Formula  Space group  Case  Functional  Result
(010) wolframite-type ScTaO4 surface  -  -  the study of adsorption in HSE06 (starting from r²SCAN's structures)  ΔE_ads(OH) at the HSE06 level 2.09 eV
Ta5GaB2  I4/mcm  (211) surface  the study of adsorption in HSE06 (starting from r²SCAN's structures)  ΔE_ads(OH) at the HSE06 level -2.618 eV
CaSn(BO3)2  R-3  (01-12) surface  the study of adsorption in HSE06 (starting from r²SCAN's structures)  ΔE_ads(OH) at the HSE06 level 1.62 eV
Ca2LaFe2GaO8  Pmc21  (010) surface, slab: large  the study of adsorption in HSE06 (starting from r²SCAN's structures)  ΔE_ads(OH) at the HSE06 level 0.41 eV
(001) Zn3Mn9O16 surface  P-4m2  -  the study of adsorption in HSE06 (starting from r²SCAN's structures)  ΔE_ads(OH) at the HSE06 level 0.94 eV
(100) perovskite LaScO3 surface  -  -  the study of adsorption in HSE06 (starting from r²SCAN's structures)  ΔE_ads(OH) at the HSE06 level 1.11 eV
InNbO4  P2/c  (010) surface  the study of adsorption in HSE06 (starting from r²SCAN's structures)  ΔE_ads(OH) at the HSE06 level 2.22 eV
(01-1) Ba3Bi2RuO9 surface  P-1  -  the study of adsorption in HSE06 (starting from r²SCAN's structures)  ΔE_ads(OH) at the HSE06 level 0.92 eV
(010) ZnNiGe2O6 surface  C2/c  -  the study of adsorption in HSE06 (starting from r²SCAN's structures)  ΔE_ads(OH) at the HSE06 level 1.66 eV
(110) inverse spinel NiFe2O4 surface  Imma  -  the study of adsorption in HSE06 (starting from r²SCAN's structures)  ΔE_ads(OH) at the HSE06 level 0.03 eV
(02-21) Hf2MoAl3 surface  R-3m  -  the study of adsorption in HSE06 (starting from r²SCAN's structures)  ΔE_ads(OH) at the HSE06 level -1.87 eV; HSE06 ΔE_ads(Cl) -2.43 eV; ΔE_ads(Cl) − ΔE_ads(OH) (HSE06) -0.56 eV